Simulation summary

FrCs₃Br₄ in #65, (010) biaxial strain, ε = -0.75% | r²SCAN | longest distance from Fr to its first shell of neighbours: 3.715 Å | strain normal to the (010) plane: 0.196 %